* ordered Sc₀.₅In₀.₅N in P4/mmm: PBEsol compression modulus 188 GPa
* zinc-blende AlP in F4̄3m: PBEsol compression modulus 87 GPa; vs lab value: bulk modulus 95 GPa
* LaScNb₂O₈ (lanthanum scandium niobium oxide) in C2: MACE-MPA-0 (machine-learned potential) compression modulus 126 GPa
* InAl₂AsSb₂ in Cm: PET-OMat-S+D3(BJ) (machine-learned potential) compression modulus 54 GPa
* CoPtNi intermetallic in I4mm: PBEsol compression modulus 246 GPa
* SnSi3Ge4 in P-43m: PET-OMat-S (machine-learned potential) compression modulus 63 GPa
* fcc Ca in Fm3̄m: MACE-MPA-0 (machine-learned potential) compression modulus 16 GPa; vs lab value: bulk modulus 17 GPa (fcc)
* HfTaNbC₃ (hafnium tantalum niobium carbide) in I4mm: PET-OMat-S (machine-learned potential) compression modulus 275 GPa
* cubic MoO₃: PBEsol compression modulus 226 GPa
* Ag₂Ni₃Sn₂ intermetallic in C2/m: MACE-MPA-0 (machine-learned potential) compression modulus 73 GPa
* ordered Cd₀.₅Zn₀.₅WO₄ in P2: PBEsol compression modulus 139 GPa
* cubic SrTiO3 in Pm-3m: r²SCAN compression modulus 189 GPa; vs lab value: bulk modulus 174.1 GPa (perovskite, cubic, 298 K, adiabatic, from single-crystal elastic constants, ultrasonic pulse)
* ordered Mg₀.₂₅Cd₀.₂₅Zn₀.₅O in Amm2: PBEsol compression modulus 114 GPa
* Na₃AgTa₂Sb₂O₁₂ in R3: SevenNet-0 (machine-learned potential) compression modulus 147 GPa
* Al4AsP3 in Pm: GFN1-xTB (tight binding) compression modulus 44 GPa
* MgPtO₂ (magnesium platinum oxide) in R3̄m: MACE-MPA-0 (machine-learned potential) compression modulus 115 GPa